First-principles data

According to DFT-PBEsol, Cd2STe (space group P3m1) has a polycrystalline shear modulus in the Voigt-Reuss-Hill approximation of 13.93 GPa, a Young's modulus E in the Hill approximation of 38.17 GPa, a C11 of 67.98 GPa, a C12 of 41.77 GPa, a C13 of 35.25 GPa and a C33 of 81.24 GPa.

According to DFT-PBEsol, HfNbN2 (space group Cm) (+2% biaxial strain in the (001) plane) has a volume of 11.2 Å³/atom.

At the AM05 level, YPaO4 (space group I41/amd, #141) shows an electron band mass of 2.18 m0.

According to MACE-MPA-0 (machine-learned potential), HfTaNbC3 (space group P3m1) (-2% uniaxial strain along [0001]) has a volume of 11.5 Å³/atom.